Crystal & Space group & System & Theory & Result & expt. \\
\hline
rhombohedral In$_7$GaSe$_8$ & R3m & 2D sheet, N = 2 layers & HSE06+D3 & theoretical lowest direct bandgap 1.854 eV & - \\
orthorhombic BaCaCdSb$_2$ & Cmc2$_1$ & (100) facet, slab thickness = 9.4 Å & LDA & theoretical lowest direct bandgap 0.728 eV & - \\
Cd4ZnS5 & Imm2 & - & HSE06 & theoretical lowest direct bandgap 2.262 eV & - \\
tetragonal Rb$_2$MgCl$_2$I$_2$ & I4/mmm & - & HSE06 & theoretical lowest direct bandgap 4.620 eV; direction-averaged hole mass m$_h$ (harmonic mean) 1.116 m₀ & - \\
CsCaBr3 & Cmcm & (100) surface, 8.6 Å film & HSE06 & theoretical lowest direct bandgap 4.546 eV & - \\
orthorhombic Li$_2$ZnGeO$_4$ & Pmn2$_1$ & (010) facet, slab thickness = 11.0 Å & HSE06 & theoretical lowest direct bandgap 5.146 eV & - \\
rhombohedral KN$_3$ & R$\bar{3}$m & - & r2SCAN & theoretical lowest direct bandgap 4.978 eV & - \\
RbK2Bi & P-6m2 & (11-20) surface, 15.4 Å film & HSE06 & theoretical lowest direct bandgap 0.221 eV & - \\
monoclinic Al$_5$P$_4$As & Cm & (010) facet, slab thickness = 5.8 Å & HSE06 & theoretical lowest direct bandgap 1.204 eV & - \\
monoclinic MgSnZn$_2$O$_4$ & Cm & - & LDA & theoretical lowest direct bandgap 1.731 eV & - \\
tetragonal Cd$_4$ZnTe$_5$ & I$\bar{4}$ & (100) facet, slab thickness = 10.1 Å & N12-SX & theoretical lowest direct bandgap 1.884 eV & Cd0.8Zn0.2Te (alloy, F-43m): optical gap = 1.57 eV (300 K, transmission cut-on energy, optical transmission) \\
SiSe2 & P-4m2 & sheet, 1 layer & LDA (VWN) & theoretical lowest direct bandgap 1.395 eV & - \\